First-principles data

[DFT-LDA] LiAg (P4/mmm) (remark: doubtful: the cell and its end members may not have kept one structure): enthalpy of mixing ΔH_mix with respect to pure Fm-3m lithium and Fm-3m silver = -228.6 meV per atom